Computed values

[r²SCAN+rVV10] tin adatom on tungsten (100) (remark: the slab's magnetism may be an artefact): distance to the nearest W atom (at the easiest hop's saddle) = 2.74 Å, height above the clean surface's outermost atom (at the easiest hop's saddle) = 2.10 Å, Bader charge (at the easiest hop's saddle) = -0.14 e, magnitude of its Hirshfeld spin moment (at the easiest hop's saddle) = 0.02 μB
[rev-vdW-DF2] ruthenium acetylacetonate Ru(acac)3 on ruthenium (0001) precovered with silicon at 15.7 atoms/nm², 1.59 nm² cell, acac: acetylacetonate (remark: the search may have missed a lower arrangement of the layer): shortest bond from adsorbate O to surface Si = 1.76 Å